Computed values

gas-phase dissociative ionization e⁻ + Mo(vtms)(CO)4 → Mo(vtms)(CO)3 + CO⁺ + 2 e⁻, vtms: vinyltrimethylsilane / PBE0-D3(BJ)//ωB97X-D3(BJ) (remark: not checked against measurements; a structure keeps a stray imaginary mode) / 0 K thermochemical limit for the reaction 15.34 eV
gas-phase dissociative ionization e⁻ + SbH2(NHtBu) → SbH2⁺ + NHtBu + 2 e⁻ / r²SCAN-D4//ωB97X-D3(BJ) (remark: not checked against measurements) / 0 K thermochemical limit for the reaction 10.98 eV
gas-phase dissociative ionization e⁻ + Nb(iPr)F4 → Nb(iPr)F3 + F⁺ + 2 e⁻ / B2GP-PLYP-D3(BJ)//ωB97X-D3(BJ) (remark: not checked against measurements) / 0 K thermochemical limit for the reaction 22.77 eV
gas-phase dissociative ionization e⁻ + Mo(EtCp) → Mo⁺ + EtCp + 2 e⁻ / CCSD(T)//ωB97X-D3(BJ) (remark: not checked against measurements) / 0 K thermochemical limit for the reaction 9.39 eV